DFT results

tetragonal AgPdLu2 (P4/mmm) | OFR2 | formation energy from the elements -0.60 eV per atom
trigonal Pt2Rh (P-3m1) | DFT-HSE06 (remark: doubtful: it includes the strain energy of another functional's geometry) | formation energy from the elements 0.01 eV per atom
rhombohedral Al2Ga4InAs7 (R3m) | DFT-r2SCAN | formation energy from the elements -0.48 eV per atom
orthorhombic Ru3Cu3NbTa2Ti3 (Cmm2) | optB86b-vdW (remark: doubtful: it includes the strain energy of another functional's geometry) | formation energy from the elements -0.24 eV per atom
AlBNP (Pmm2) | DFT-PBEsol | formation energy from the elements -0.41 eV per atom
TiNbIr6 (P4/mmm) | r2SCAN+SOC | formation energy from the elements -0.73 eV per atom
Hg2Cd2Se2TeS (P1) | DFT-r2SCAN | formation energy from the elements -0.46 eV per atom
monoclinic AlLaSeS (Pm) | DFT-PBEsol | formation energy from the elements -1.44 eV per atom
tetragonal Ni2RuW (I-4m2) | DFT-HSE06 (remark: doubtful: it includes the strain energy of another functional's geometry) | formation energy from the elements 0.03 eV per atom
monoclinic LaAcCs2SeS3 (Pm) | BLYP | formation energy from the elements -1.97 eV per atom
trigonal PtWZrS6 (P3m1) | DFT (LDA) (remark: doubtful: it includes the strain energy of another functional's geometry) | formation energy from the elements -0.92 eV per atom
triclinic Ca8BaAs2P4 (P1) | MACE-MPA-0 (machine-learned potential) | formation energy from the elements -1.13 eV per atom